Q: What does DFT (PBEsol) give for ScGa2AlSb4 (space group C2/m)?
A: The lowest optical phonon at the zone centre (negative if imaginary) is 40.07 cm⁻¹.